Computed values

crystal, symmetry, method, calculated band gap [eV]
YAgOS, R-3m, DFT-HSE06, 2.08